Computed values

With DFT (r2SCAN), we obtain for an ordered alloy with Sn on 1 of 8 In sites in InP (F-43m) (neutral In7SnP8 cell of symmetry F-43m, in tension along [111], other stresses relaxed) a min. In-P distance at max. stress (neighbors defined at zero strain) of 2.55 Å, a d<sub>max</sub>(In–P) at peak stress over pairs that are neighbors at zero strain of 3.06 Å, a min. Sn-P distance at max. stress (neighbors defined at zero strain) of 2.59 Å and a d<sub>max</sub>(Sn–P) at peak stress over pairs that are neighbors at zero strain of 3.05 Å.